PBEsol on rescaled r2SCAN geometries run on Ta4N5 [#87], H trapped at a vacancy of Ta (remark: not checked against measurements) finished: log10 of the vacancies per host atom needed to trap half of the H (100 °C) = -16.2, log10 of the vacancies per host atom needed to trap half of the H (400 °C) = -9.2, log10 of the vacancies per host atom needed to trap half of the H (800 °C) = -6.0